DFT results

Q: What does r2SCAN ΔSCF on r2SCAN+rVV10 geometries give for a surface Ru atom (bonded to 9 Ru, and to S of the adsorbate; 0.1 Å above the adsorbate-free surface's top heavy atom) beside intact adsorbed COS on bare Ru(0001) (coverage 0.99 per nm²) (remark: its lab check passed, but had no case like this; at best metastable, as a reacted form is lower)?
A: The Ru 3d5/2 core-level binding energy relative to E<sub>F</sub> (calibrated against one experimental peak) is 279.70 eV, the Ru 3d5/2 BE shift from the substrate signal is -0.29 eV, the ΔBE_initial(Ru 3d5/2) vs. substrate peak is -0.28 eV and the core-hole screening contribution to the Ru 3d5/2 BE shift relative to the substrate signal is -0.01 eV.